First-principles data

Crystal  Symmetry  Functional  Remark  net magnetization [μB/atom]
Nd5Mg2 intermetallic  C2/c, #15  r²SCAN+rVV10  4f moments left out  0.00
Nb3Fe20B6 (niobium iron boride)  Fm-3m, #225  r²SCAN  -  1.48
Heusler Ni2MnSi  -  r²SCAN  -  1.07
geikielite (MgTiO3)  R-3  HSE06  -  0.00
InZr2Se4 (indium zirconium selenide)  P2/m, #10  r²SCAN+rVV10  -  0.00
La3Co4Si4 (lanthanum cobalt silicide)  I-43m, #217  r²SCAN  -  0.00
Mn2TaSe6 (manganese tantalum selenide)  C2/m, #12  r²SCAN  -  0.77
Ge1 Mn6 N2 Zn1  P4/mmm, #123  r²SCAN  -  0.01
CuV2Te4 (copper vanadium telluride)  Pm, #6  r²SCAN  -  0.52
BaO3 (barium oxide)  Aea2, #41  r²SCAN+rVV10  -  0.00
Ca3RhN3 (calcium rhodium nitride)  P6_3/m, #176  r²SCAN  -  0.00
Sc4GeTe3  Cmmm  r²SCAN+rVV10  -  0.00
AgZn2AlS4 (silver zinc aluminum sulfide)  I-4, #82  r²SCAN  -  0.00
Cd2GeS4  I-4  r²SCAN+rVV10  -  0.00
Be1 Cu2 Ge1 Se4  I-42m, #121  r²SCAN  -  0.00
MgHg2Se3  Imm2  r²SCANh  -  0.00
Ge1 Mg1 Sb2  I-42d, #122  r²SCAN+rVV10  -  0.00
Ag2 Ge1 Mg1 O4  I-4, #82  r²SCAN  -  0.00
1T-platinum disulfide  -  r²SCAN+rVV10  -  0.00
molybdenum(III) oxide  R-3c, #167  r²SCANh  -  0.00
monoclinic lithium carbonate  -  r²SCAN  -  0.00
TaSb3O8  P-1  r²SCAN  -  0.00
CaCuN  P42/mmc  r²SCAN+rVV10  -  0.00
Hf4CoGa  P4/nbm  r²SCAN  -  0.03